compound & space group & theory & result \\
\hline
SrAcCoO4 & Ama2 & r2SCAN+U & computed VBM-to-CBM gap of the insulating spin channel 2.56 eV \\
K4NaCe3Se8 & R-3m & HSE06 & computed energy gap 1.4 eV \\